Cs2SnHgBr6 (space group Fm-3m), neutral vacant tin site (Va_{Sn}), 40 atoms/cell / HSE06 hybrid DFT (remark: doubtful) / total magnetic moment per cell: 2 μ_B
akimotoite (MgSiO3) (space group R-3), Pt substituting for Mg, 1 in 8 / rev-vdW-DF2 / total magnetic moment per cell: 1.998 μ_B / highest spin moment of any atom: 1.302 μ_B